According to r2SCAN meta-GGA, a (001) slab of InCo2Y [Pmma, no. 51] (terminated by In over Y) has an E_surf of 0.90 J/m2.